DFT results

PBEsol + transition-state theory with r2SCAN vibrations gives substitutional Si on the Y sublattice paired with a single Y vacancy in YSi in Cmcm, orthorhombic (remark: the same calculation in r2SCAN missed its lab check on diffusion in compounds; a lower path may exist) a log10(D_defect,c / cm² s⁻¹) at 300 °C of -16.5.
RPBE predicts that the vacancy-mediated Si self-diffusion jump in ZrSi in Cmcm, orthorhombic (3.76 Å jump with fractional vector 0, 0, -1) (remark: not checked against measurements) has a migration barrier of 4.39 eV.
ωB97X-D3(BJ) predicts that gaseous InFCl (name: chlorofluoroindium) has a harmonic frequency ω_1 (of 3 modes, lowest first) of 109 cm-1, a harmonic frequency ω_2 (of 3 modes, lowest first) of 355 cm-1 and a harmonic frequency ω_3 (of 3 modes, lowest first) of 572 cm-1.
r2SCAN + dilute-defect thermodynamics gives the Cu(Al) defect in CuAl2 in I4/mcm, tetragonal (remark: not checked against measurements) an effective defect formation energy in the stoichiometric compound at low temperature of 0.67 eV.
a collision-limit estimate on ωB97M-V//PBE0-D3(BJ) predicts that the gas-phase reaction NiCl2(NMe3) → NiCl2 + NMe3 (remark: not checked against measurements; unsure, as CCSD(T) disagrees) has a log10(k∞,max/s⁻¹) at 200 °C of 2.3, a log10(k∞,max/s⁻¹) at 300 °C of 4.9 and a log10(k∞,max/s⁻¹) at 400 °C of 6.7.
harmonic transition-state theory on rev-vdW-DF2 predicts that the reaction RhF6* + Si* → RhF5* + SiF* on Si-terminated MnP-type RhSi(011) (axes b < a < c) (remark: this method missed its lab check on barriers; the path may rise further; only an estimate, as no saddle converged) has a log10 of the reverse reaction rate per site in s⁻¹ at unit coverages and 300 °C of -8.4.
ωB97X-D3(BJ) gives gaseous CoHF2 (name: difluorohydridocobalt) a ZPVE of 0.278 eV.
rev-vdW-DF2 in Quantum ESPRESSO on VASP's geometries predicts that a two-layer vdW heterostructure stacked AbA BaB with WSe2 beneath H-WSTe (S-W-Te from the bottom) (sites lettered from the bottom, anions in capitals, strained to a common lattice) (remark: not checked against measurements; a Janus layer's step is sensitive to this code's pseudopotentials) has a potential step (top vacuum minus bottom vacuum) of 1319.6 mV.
CCSD(T)//ωB97X-D3(BJ) gives I⁺ fragment ion production via e⁻ + YI2 → YI + I⁺ + 2e⁻ in the gas phase (remark: not checked against measurements; includes a large, rough spin-orbit shift) a thermochemical threshold at 0 K of 13.68 eV.
r2SCAN+rVV10 predicts that RuAl(110) + 1.0 N/nm² (adsorbed on the bare surface) (1.00 nm² cell) (remark: r2SCAN+rVV10's magnetism here may be an artefact; this method missed its lab check on level shifts) has an electron work function of 4.94 eV and a work function shift with respect to the unmodified surface of 0.11 eV.
PBEsol with a finer k-mesh on r2SCAN+rVV10 geometries gives a shorted capacitor of polar (Pca21) Hf0.5Zr0.5O2 (001) between Mo-ended MoN(0001) electrodes (8 cation planes thick, ordered alloy, NiAs-type MoN strained to fit the film, abrupt single-domain model, polarization counted from cubic fluorite) (remark: the same calculation in HSE06 missed its lab check; the electrode is strained by up to 8.1%) an n-type Schottky barrier with polarisation pointing away from the interface of 1.13 eV, an electron barrier height for polarization directed toward the interface of 1.82 eV, a hole Schottky barrier height with polarization pointing away from the interface of 2.91 eV and a hole barrier height for polarization directed toward the interface of 2.23 eV.
ωB97M-V//ωB97X-D3(BJ) gives gaseous HfBr(NMe2)2 (name: bromobis(dimethylamido)hafnium) (remark: not checked against measurements) a vertical ionization energy of 6.14 eV, an adiabatic ionisation energy of 5.96 eV, an E(neutral) − E(anion) with both at the neutral equilibrium geometry of 0.36 eV, an electron affinity (adiabatic) of 0.50 eV and a VDE (anion) of 0.64 eV.
DFT-HSE06 predicts that V(O)-Si(Al) in α-Al2O3 in R-3c, rhombohedral (charge -2, spin 1/2, about C1 symmetry, nucleus: Al with 5 O at 1.79 to 2.16 Å, 2.33 Å from the atom with the most spin) (remark: the isotropic part lacks core polarization) has a principal ²⁷Al hyperfine coupling of smallest magnitude of 103 MHz, a ²⁷Al principal hyperfine constant Aii (middle in magnitude) of 104 MHz and a principal ²⁷Al hyperfine coupling of largest magnitude of 122 MHz.
a collision-limit estimate on r2SCAN-D4//PBE0-D3(BJ) with Lindemann falloff gives the gas-phase reaction Al(CH3CH(CH3)O)(N(CH3)2)2 → Al(CH3CH(CH3)O)(N(CH3)2) + N(CH3)2 (remark: not checked against measurements) a log k upper limit (base 10, k in s⁻¹) at 300 °C and 100 Pa N2 of -11.6.
optB88-vdW//r2SCAN+rVV10 gives the reaction O-H* + MoO2Cl2 → O-MoO2Cl* + HCl at a full inhibitor layer of (dimethylamino)trimethylsilane (bound by SiMe3(NMe2) + H* → SiC3H9* + C2H7N; 3.9 per nm²) on amorphous Ta2O5 surface bearing 4.7 OH groups per nm² (1.27 nm² cell) (remark: not checked against measurements; one patch of a glass that a learned potential made; the slab has a lower form) a ΔE_rxn (separated reactants → separated products) of 1.15 eV.
DFT-r2SCAN gives interstitial Pt in 4H-SiC in P63mc (in the lowest form on its migration path) (remark: not checked against measurements) a relaxation volume in charge state 0 of 22.3 Å³.
LDA on r2SCAN+rVV10 geometries gives the 180° domain wall on the (21-30) plane in wurtzite ZnSe (an IDB* with a kink every 2½ cells, whose step moves those kinks) (remark: not checked against measurements) a wall energy of 177.4 mJ/m² and an areal energy barrier for rigid domain-wall motion by one step of 90.9 mJ/m².
optB88-vdW//rev-vdW-DF2 predicts that decomposition of adsorbed Ru(CH2CHCHCH2)(CO)3 to adsorbed Ru(CH2CHCHCH2)(CO)2 and adsorbed CO on the Ru(0001) surface (remark: this method puts whole depositions too far uphill) has a ΔE_rxn (species adsorbed separately) of 0.03 eV.
DFT-HSE06 predicts that the Ba(Ga) defect in α-GaN has a shortest Ba–N separation, defect charge +1 of 2.37 Å, a Ba off-site displacement, q = +1 of 0.11 Å, a shortest Ba–N separation, defect charge 0 of 2.33 Å, a Ba off-site displacement, q = 0 of 0.24 Å, a shortest Ba–N separation, defect charge -1 of 2.38 Å and a Ba off-site displacement, q = -1 of 0.18 Å.
DFT-HSE06 gives the oxygen vacancy with 2 neighboring O replaced by 2 N near the interface between amorphous SiO2 and amorphous InGaZnO4 (model 2) (0.5 Å into the amorphous InGaZnO4 from interface 1) (remark: one site in one model; this method missed its lab check) a 14N isotropic hyperfine interaction at the main spin-bearing atom, charge state +3 of 32.9 MHz.
HSE06 on r2SCAN geometries gives an O atom (bonded to 1 In and 2 Ga; 3.74 Å from the defect) at interstitial H (charge +1; as a hydroxyl; nearest metals Ga at 2.4 Å, In at 2.6 Å, In at 2.6 Å, In at 2.9 Å and In at 3.2 Å) in amorphous In-Ga-O with In:Ga = 1:1 (remark: such values missed their lab check; a learned potential made the glass) a nuclear quadrupole coupling constant C_Q of ¹⁷O of 3.58 MHz.
rev-vdW-DF2 predicts that CH3CHCH2 adsorbed on Si-terminated IrSi(011) (axes b < a < c) (remark: this method missed its lab check) has an E_ads (negative if bound) of -1.16 eV and a formation energy referenced to gas-phase CH4 and H2 of 1.67 eV.
r2SCAN+rVV10 gives a cluster of 3 Co atoms on the bare MgO(100) surface (lowest form found, unreacted with the surface) (remark: this method missed its lab check; the reference is hcp Co, though this method puts fcc lower) a formation energy per atom relative to the bulk metal of 2.53 eV.
PW6B95-D3(BJ)//ωB97X-D3(BJ) predicts that the pre-reaction complex of the gas-phase ligand exchange Ga(CH3)3 + SiH3N(CH3)2 → Ga(N(CH3)2)(CH3)2 + SiH3CH3 (singlet) (remark: not checked against measurements) has an enthalpy change from the free reactants at 298 K of -61.9 kJ mol⁻¹.
DD-PBE0 on HSE06 geometries gives Co on Ga's site in InGaZnO4 in P2/m (Ga and Zn ordered in rows, charge 0, spin 2, about Cs symmetry, nucleus: Co with 5 O at 1.87 to 2.16 Å, part of the defect and with the most spin) (remark: not checked against measurements) a CQ(⁵⁹Co) of 181 MHz.
HISS gives a Ge dangling bond (backed by three Ge) with added H near the interface of GeO2 on Ge(001) (model 2) (0.0 Å into the Ge from interface 2) (remark: one site in one model; a lower structure may be missing; not checked against measurements) a ΔE_rxn for passivation (ref. molecular H2, EF at Ge midgap, neg. = exothermic) of -0.69 eV.
r2SCAN+rVV10 gives a Pca2_1 HfO2 (110) slab in vacuum (10 cation layers) (polar axis c, bare) (remark: not checked against measurements) a longitudinal surface stress along the 5.04 Å edge of the surface cell (negative if compressive) of -2.71 N/m, a diagonal component of the surface stress tensor perpendicular to the 5.04 Å lattice vector (tension taken as positive) of 0.77 N/m and a magnitude of the surface stress fxy (x along the 5.04 Å cell edge) of 0.01 N/m.
ωB97M-V//ωB97X-D3(BJ) gives the dissociation of ZrCl2Br⁻ into ZrCl2 and Br⁻ in the gas phase (remark: not checked against measurements; a ground state's spin is unsure; spin-contaminated) a dissociation energy at 0 K of 2.74 eV.
DFT-r2SCAN predicts that an O atom (bonded to 2 Hf at 1.95 to 1.97 Å with an angle of 108°; 2.7 Å from the defect's centre; 4.3 Å into the monoclinic HfO2(010) from the electrode's outer plane) at interstitial O (2.1 Å into the monoclinic HfO2(010) from the electrode's outer plane) in a stack of monoclinic HfO2(010) between TiN(001) electrodes (remark: one small model of the interface; the stack has a lower, rebuilt form; includes a wider rearrangement of the stack; atoms move off their sites) has a ground-state Bader charge of O of -1.24 e and a screening charge (electrons gained) on the core-hole atom in bands within roughly 1 eV of EF of 0.00.
ωB97M-V/C-PCM//B3LYP-D4 gives aqueous silicon–hydrogen bond oxidation in the Si(GeH3)(SiH3)(OH)–H cluster model of SiGe with HO2⁻ as the oxidizing agent (3 further explicit waters, etchant at 1 mol/L, multistep oxidation) (remark: this method missed its lab check; the change with temperature is unreliable) a base-10 logarithm of the per-bond Eyring rate in s⁻¹ at 80 °C and an etchant concentration of 1 mol L⁻¹ of 3.8.
optB88-vdW//rev-vdW-DF2 predicts that the bond-breaking step BH3* → BH2* + H* on chlorine-precovered rhodium (111), 4.0 Cl nm⁻² (1.01 nm² cell) (remark: the same calculation in rev-vdW-DF2 missed its lab check on clean surfaces' barriers) has an Ea from the adsorbed reactant of 0.12 eV, an activation energy of the reverse reaction from the separately adsorbed products of 0.11 eV and a change in transition-state energy from the clean surface, with both energies relative to the gas of 0.33 eV.
HSE06 on r2SCAN+rVV10 geometries gives antipolar orthorhombic HfO2 (Pbca) with 12.5% of the cations replaced by Y and 6.25% of the anions by F (stress-free, one quasi-random Hf28Y4O60F4 cell) (remark: not checked against measurements) a calculated band gap Eg (counting any defect levels) of 6.02 eV.